DFT results

1. BiAuMg4 [P4/mmm]: r2SCAN R at λ = 450 nm 49 %, R at λ = 550 nm 41 %, R at λ = 633 nm 37 %, R at λ = 650 nm 37 %
2. Zr5Si2Sb [I4/mcm]: r2SCAN R at λ = 450 nm 44 %, R at λ = 550 nm 46 %, R at λ = 633 nm 45 %, R at λ = 650 nm 45 %
3. Ca8AgGa2 [C2/m]: r2SCAN R at λ = 450 nm 56 %, R at λ = 550 nm 54 %, R at λ = 633 nm 55 %, R at λ = 650 nm 57 %
4. Ir7Y3Si4 [C2/m]: r2SCAN R at λ = 450 nm 50 %, R at λ = 550 nm 50 %, R at λ = 633 nm 54 %, R at λ = 650 nm 54 %
5. lanthanum monotelluride [P6_3/mmc]: r²SCAN+rVV10 R at λ = 450 nm 27 %, R at λ = 550 nm 19 %, R at λ = 633 nm 23 %, R at λ = 650 nm 26 %
6. Bi4AgPd15 [P4/mmm]: r2SCAN R at λ = 450 nm 64 %, R at λ = 550 nm 67 %, R at λ = 633 nm 67 %, R at λ = 650 nm 67 %
7. IrScSb [Pnma]: r2SCAN R at λ = 450 nm 42 %, R at λ = 550 nm 42 %, R at λ = 633 nm 40 %, R at λ = 650 nm 42 %
8. silicon telluride [P-31m]: r²SCAN+rVV10 R at λ = 450 nm 47 %, R at λ = 550 nm 42 %, R at λ = 633 nm 39 %, R at λ = 650 nm 39 %